Simulation summary

Q: What does PBEsol ΔSCF on r2SCAN+rVV10 geometries give for an Al atom (in a molecule with no bond to the surface; bonded to 3 H and N) of intact adsorbed AlH3(NMe3) on α-cristobalite SiO2(101) surface with 4.9 single silanol groups per nm² (coverage 0.61 per nm²) (remark: not checked against measurements)?
A: The core-level Al 2p3/2 binding-energy shift (relative to Al bonded to 3 H and N in gaseous AlH3(NMe3)) is 0.81 eV.

Q: What does r2SCAN give for the Sn-decorated Σ19 (116)/[1-10] STGB in BCC Mo (substituting for Mo, 1.63 solute atoms per nm²)?
A: The shortest Sn-Mo distance is 2.74 Å, the Bader charge of the Sn solute is -0.12 e and the expansion normal to the boundary, relative to the clean one is 0.05 Å.

Task: estimate the HSE06 result for Si self-diffusion along the Σ5 (210)[001] symmetric tilt grain boundary in diamond-cubic Si (charge 0) (remark: not checked against measurements; not relaxed in its magnetic state).
Answer: activation energy in the easiest direction minus the bulk's -0.88 eV

Task: estimate the r2SCAN result for B in an interstitial site at the commensurate WSi2(110)/TiN(111) interface, WSi2 in its tetragonal form and TiN with N termination (one solute atom per 0.71 nm², matched at 4:9 surface cells, rotated by 0.2°, TiN strained by 1.2% and 0.4%) (remark: not checked against measurements; an idealized interface, with no sites tried inside the TiN; the fracture surfaces are metastable).
Answer: free-surface segregation energy from an interstitial site in bulk WSi2 (negative if bound) (solute on the WSi2 fracture surface) -2.65 eV

Task: estimate the r2SCAN result for Mo-site vanadium in dimolybdenum nitride (space group I4_1/amd, #141) (remark: not checked against measurements; the host's order may not be its lowest; the perfect host can distort, which makes this less sure; the ideal crystal is unstable in this method).
Answer: solution energy (against bulk V and bulk Mo) -1.18 eV

Task: estimate the HSE06 ΔSCF on r2SCAN+rVV10 geometries result for a surface N atom (bonded to 2 Si, and to Hf of the adsorbate; 0.2 Å below the adsorbate-free surface's top heavy atom; one of 3 alike) beside intact adsorbed Hf(NEtMe)4 on clean (0001) surface of β-Si3N4 (coverage 0.67 per nm²) (remark: its lab check passed, but had no case like this; the surface is metastable, as it has a lower form; partly dissociated, with a bond stretched by over 18%).
Answer: core-level N 1s binding energy (from the vacuum level of the adsorbate-free surface, calibrated to one measured line) 401.98 eV and core-level N 1s binding-energy shift (relative to the substrate's own line) -0.68 eV

Q: What does transition-state theory with Eckart tunneling on ωB97M-V//ωB97X-D3(BJ) give for the gas-phase conversion of Al(C2H5)2F to Al(C2H5)F2 via protonolysis by HF with release of C2H6 (remark: this method missed its lab check on rates; overstated, as the saddle lies below the reactants)?
A: The log10 of the reaction probability per collision (100 °C, high-pressure limit) is -1.3, the log10 of the reaction probability per collision (200 °C, high-pressure limit) is -1.9, the log10 of the reaction probability per collision (300 °C, high-pressure limit) is -2.3 and the log10 of the reaction probability per collision (400 °C, high-pressure limit) is -2.6.

Task: estimate the r2SCAN result for an Nb atom dissolved interstitially in amorphous Si3N4 (charge 0, mean over cells' lowest sites) (remark: a learned potential made the glass; the guest binds to a flaw of the glass in some cells).
Answer: Bader charge of Nb 1.48 e and net spin moment 2 μB

Task: estimate the r2SCAN+rVV10 result for the reaction N2H4(g) + H* → N2H3* + H2(g) (exchange with a surface group; the molecule's H atom bonds to the surface group's H atom, and the rest of the molecule stays on the surface) at a surface Al atom on (10-10) surface of AlN, otherwise clean (1.23 nm² cell) (remark: the saddle covers only a later part of the step; the saddle may be that of another motion; charges from the smooth valence density).
Answer: Bader charge of the reacting Al atom at the transition state 2.42 e and Bader charge of the reacting N atom at the transition state -1.16 e

Q: What does rev-vdW-DF2 give for CH3CH2I adsorbed on PF3-precovered Rh(111) with 3.0 PF3 per nm² (1.01 nm² cell)?
A: The net Bader charge on the adsorbate is 0.33 e, the work function change on adsorption is -0.82 eV and the highest harmonic wavenumber of the adsorbate is 3046 cm-1.

Q: What does HSE06 give for the Ag interstitial in ceria (ceric oxide) (remark: a lower state may be missing; less sure for a partly filled d or f shell; r2SCAN misplaces the host's 4f levels; a charge may not be stable; the host's gap may be too narrow; this method missed its lab check)?
A: The transition level above valence band (+3/+2) is 0.92 eV, the transition level below conduction band (+3/+2) is 2.71 eV, the transition level above valence band (+2/+1) is 0.95 eV and the transition level below conduction band (+2/+1) is 2.67 eV.

Task: estimate the rev-vdW-DF2 result for the reaction Al(iPr-amd)(C2H5)* → Al(C2H5)* + iPr-amd* on Al-terminated Ni2Al3(10-11) (iPr-amd: N,N'-diisopropylacetamidinate) (remark: this method missed its lab check).
Answer: activation barrier from the adsorbed reactant 1.09 eV

Q: What does RPBE//rev-vdW-DF2 give for the reaction cyclo[C(CH3)(SiI2)CHCHCHCH]* → (MeCp)* + SiI2* on Si-terminated HfSi(210) (axes b < c < a)?
A: The activation barrier from the adsorbed reactant is 0.72 eV.

Q: What does r2SCAN+rVV10 give for a single O adatom on the Ag(100) surface?
A: The distance to the nearest Ag atom (at the easiest hop's saddle) is 2.03 Å, the height above the clean surface's outermost atom (at the easiest hop's saddle) is 1.34 Å, the Bader charge (at the easiest hop's saddle) is -0.90 e and the magnitude of its Hirshfeld spin moment (at the easiest hop's saddle) is 0.00 μB.

Q: What does r2SCAN give for Si-site Zr in zircon-type hafnium(IV) silicate (remark: the spin is unsure)?
A: The unpaired electrons (charge +3) is 1, the unpaired electrons (charge +2) is 0.0, the unpaired electrons (charge 0) is 0.0, the unpaired electrons (charge -2) is 0.0 and the unpaired electrons (charge -4) is 0.0.

Q: What does r2SCAN give for an O atom (bonded to 1 In and 4 Zn; 3.57 Å from the defect) at interstitial H (charge -1; as H on metal; nearest metals Zn at 1.7 Å, In at 1.8 Å, Zn at 2.7 Å, Zn at 2.8 Å and Zn at 3.0 Å) in In-Ga-Zn oxide (amorphous, 2:1:3 metal atomic ratio) (remark: not checked against measurements; a learned potential made the glass; usually not the lowest form at this charge; includes a lasting rearrangement of the glass; without the cell's charged background, about 0.2 eV higher per unit of positive charge; with the core hole its sign may differ)?
A: The initial-state O 1s binding-energy shift (relative to its element's mean in the defect-free film) is 0.49 eV and the initial-state O 1s binding-energy shift (relative to the same atom without the defect) is -0.09 eV.